DFT results

r²SCAN run on CaNiF5 (Immm) finished: ΔEf = -2.91 eV/atom
r²SCAN run on Ni2SnSb (P-6m2), +2.25% biaxial strain in the (11-20) plane finished: lattice constant a = 3.981 Å, c = 5.180 Å, mass density = 8.558 g cm⁻³, mean nearest-neighbor separation = 2.583 Å, shortest Sb nearest-neighbour distance = 2.601 Å, maximum distance from Sb to its first-shell neighbors = 2.620 Å
r²SCAN run on cubic Mg2Ge, lattice parameters set to Mg2Si values finished: lowest q = 0 optical phonon frequency ν_opt (minus sign if imaginary) = 227.9 cm⁻¹
HSE06 run on Sc4SSe5 (C2/m) (remark: doubtful) finished: theoretical smallest valence-to-conduction band gap at the same k-point = 0.615 eV
HSE06 run on K2SiH6 (Fm-3m) finished: theoretical energy band gap = 3.09 eV
GGA-PBEsol run on GdPt3Ge (P4mm), on the lattice of ScPt3Ge finished: C13 = 90.71 GPa, C33 = 218.8 GPa, C44 = 50.76 GPa, maximum site-projected spin moment = 6.926 μ_B, Hill-averaged Poisson ratio = 0.306, vL (polycrystal) = 3.984 km/s
GGA-PBEsol run on CoIrNi2Cu2 (C2/m), lattice parameters set to CoIrPt2Cu2 values finished: mean nearest-neighbor separation = 2.565 Å, mean bond length between the Ni site and its 12 nearest neighbours = 2.656 Å
GGA-PBEsol run on ScMnIr4 (F-43m) (remark: not the ground state) finished: ΔEf = -0.22 eV/atom
PET-OMat-S (machine-learned potential) run on Cs2MgZnP2 (P-4m2) finished: volume per atom = 30.1 Å3/atom
r²SCAN-L run on Mg2Ti4CN (P-3m1), lattice parameters set to Mg2Zr4CN values finished: density of states within about 0.2 eV of the Fermi energy = 0.895 states/eV per atom
GGA-PBEsol run on Pd6BiAs (R-3m), -0.75% uniaxial strain along [0001] finished: volume per atom = 15.9 Å3/atom
TM run on CuAuSn8 (C222) (remark: doubtful) finished: density of states within about 0.2 eV of the Fermi energy = 0.446 states/eV per atom